{"compound": "Al₃CrPd₁₂", "space_group": "P4/mmm", "method": "r²SCAN", "EFG V_zz (Cr) [×10²¹ V/m²]": 0.92, "asymmetry parameter η of the Cr EFG tensor": 0.00, "magnitude of the Cr quadrupole coupling constant [MHz]": 3.33, "highest nuclear quadrupole resonance frequency of chromium [MHz]": 1.66}
{"compound": "CrMo₄W₄", "space_group": "Fmmm", "method": "r²SCAN", "EFG V_zz (Mo) [×10²¹ V/m²]": 0.49, "asymmetry parameter η of the Mo EFG tensor": 0.56, "magnitude of the Mo quadrupole coupling constant [MHz]": 0.260, "highest nuclear quadrupole resonance frequency of molybdenum [MHz]": 0.074, "EFG V_zz (Cr) [×10²¹ V/m²]": 0.25, "asymmetry parameter η of the Cr EFG tensor": 0.91}
{"compound": "Ag₅Ba₄Pd₂", "space_group": "P2/m", "method": "r²SCAN", "EFG V_zz (Pd) [×10²¹ V/m²]": 10.4, "asymmetry parameter η of the Pd EFG tensor": 0.23, "magnitude of the Pd quadrupole coupling constant [MHz]": 166, "highest nuclear quadrupole resonance frequency of palladium [MHz]": 49.4}
{"compound": "As₄HfNi₃PdTiZr", "space_group": "Pm", "method": "r²SCAN", "EFG V_zz (Hf) [×10²¹ V/m²]": -12.6, "asymmetry parameter η of the Hf EFG tensor": 1, "magnitude of the Hf quadrupole coupling constant [MHz]": 1027, "highest nuclear quadrupole resonance frequency of hafnium [MHz]": 197, "EFG V_zz (Zr) [×10²¹ V/m²]": -3.36, "asymmetry parameter η of the Zr EFG tensor": 0.18}